{"compound": "orthorhombic ZrRuAl", "space_group": "Pnma, orthorhombic", "method": "r2SCAN", "nearest neighbours (Ru–Al) [Å]": 2.55, "nearest neighbours (Zr–Ru) [Å]": 2.69}
{"compound": "orthorhombic Li₂MnPoO₆", "space_group": "Pnn2, orthorhombic", "method": "r2SCAN", "volume [Å³ per atom]": 10.6}